{"formula": "InGa6P5As2", "sg": "R3m", "xc": "rMS-RPBEl", "electron effective mass [m0]": 0.10}
{"formula": "Sr2FeCuO6", "sg": "R-3", "xc": "r2SCAN", "density of states within about 0.2 eV of the Fermi energy [states/eV per atom]": 0.351, "degree of spin polarisation around EF [%]": -71.04, "largest single-site spin moment (m_max) [Bohr magnetons]": 2.520}
{"formula": "InNiSn", "sg": "F-43m, #216", "xc": "PET-OMat-S (machine-learned potential)", "remark": "without LO-TO splitting", "top zone-centre optical mode [cm-1]": 164}
{"formula": "NaSr2LaSe4", "sg": "P2/m, #10", "case": "-1% equibiaxial strain in (001)", "xc": "M06-SX", "theoretical band gap Eg [eV]": 2.44}
{"formula": "MgZnSe2", "sg": "P-4m2, #115", "case": "at 2 gigapascals", "xc": "HSE06", "atomic volume [Å3/atom]": 23.9}
{"formula": "GaAl3N4", "sg": "P-43m, #215", "case": "+1.5% equibiaxial strain in (001)", "xc": "r2SCAN", "strain energy Es [meV/atom]": 4.064, "mean in-plane stress (negative in compression) [GPa]": 4.089}
{"formula": "MnPd2", "sg": "C2/m, #12", "xc": "WC", "remark": "not the ground state", "magnetic moment per atom [μB/atom]": 1.51}
{"formula": "Co2IrSi3", "sg": "P4/mmm, #123", "xc": "PBEsol+DMFT", "maximum long-time d-shell magnetic moment in the paramagnetic phase [Bohr magnetons]": 0.198, "largest instantaneous d-electron local moment [Bohr magnetons]": 1.312, "quasi-particle mass in units of the bare band mass": 1.351}
{"formula": "Be2Sn2PAs3", "sg": "C2, #5", "case": "-1.5% equibiaxial strain in (001)", "xc": "r2SCAN", "remark": "without LO-TO splitting", "top zone-centre optical mode [cm-1]": 570}
{"formula": "Cs3TlF4", "sg": "R3m, #160", "case": "(0001) in-plane biaxial strain of +2%, no out-of-plane cell relaxation", "xc": "TM", "theoretical band gap Eg [eV]": 3.99}
{"formula": "RhSn2", "sg": "Fm-3m, #225", "case": "(001) in-plane biaxial strain of +2%, no out-of-plane cell relaxation", "xc": "PET-MAD-S 1.6 (machine-learned potential)", "lowest optical-branch frequency at the BZ center (negative for an imaginary mode) [cm-1]": 129.9}
{"formula": "KTlCu4Nb2S8", "sg": "Pm", "case": "-1% biaxial strain in the (100) plane", "xc": "r2SCAN", "lattice parameter a [angstrom]": 5.523, "unit-cell parameter b [angstrom]": 7.354, "unit cell dimension c [angstrom]": 9.457, "mass density [g/cm³]": 4.216, "mean NN distance [angstrom]": 2.426, "d_min(Nb–first shell) [angstrom]": 2.282}
{"formula": "TiRu3C", "sg": "Pm-3m, #221", "case": "constrained to the ZrRu3C lattice", "xc": "r2SCAN", "remark": "without LO-TO splitting", "top zone-centre optical mode [cm-1]": 488}
{"formula": "CaHf2Ir2", "sg": "I4/mmm, #139", "case": "constrained to the CaNb2Ir2 lattice", "xc": "rSCAN", "density of states within about 0.2 eV of the Fermi energy [states/eV per atom]": 0.659}
{"formula": "K2TlCl3", "sg": "Immm, #71", "case": "+1% equibiaxial strain in (100)", "xc": "SevenNet-0 (machine-learned potential)", "remark": "without LO-TO splitting", "top zone-centre optical mode [cm-1]": 130}
{"formula": "Zr3SSeTe4", "sg": "P3m1, #156", "xc": "rVV10", "lowest optical-branch frequency at the BZ center (negative for an imaginary mode) [cm-1]": 18.94}
{"formula": "CrB-type WB", "case": "+2.4% axial strain along [010] at fixed cross-section", "xc": "HISS", "lowest optical-branch frequency at the BZ center (negative for an imaginary mode) [cm-1]": 146.6}
{"formula": "L12 HfIr3", "case": "[001]–[110] shear strain: +0.75%", "xc": "LDA", "density of states within about 0.2 eV of the Fermi energy [states/eV per atom]": 0.716, "mean magnitude of the group velocity on the Fermi surface [10⁵ m/s]": 4.967}
{"formula": "Cu2GaBiO6", "sg": "R3, #146", "xc": "SevenNet-0 (machine-learned potential)", "lowest optical-branch frequency at the BZ center (negative for an imaginary mode) [cm-1]": 91.72}
{"formula": "IrAg2Cu3", "sg": "P2/m, #10", "xc": "PBEsol", "lowest optical-branch frequency at the BZ center (negative for an imaginary mode) [cm-1]": 59.15}
{"formula": "MgHf2Au3", "sg": "P4/mmm", "case": "at 2.5 GPa", "xc": "PET-OMat-S (machine-learned potential)", "atomic volume [Å3/atom]": 18.6}
{"formula": "Sr2H4SeS3", "sg": "Cm, #8", "xc": "HSE06+D3(BJ)", "theoretical band gap Eg [eV]": 4.16}
{"formula": "RuSeF", "sg": "P3m1, #156", "case": "constrained to the RuSF lattice", "xc": "LDA", "magnetic moment per atom [μB/atom]": 0.32}
{"formula": "BeCd3TeS3", "sg": "R3m, #160", "xc": "HSE12", "electron effective mass [m0]": 0.21}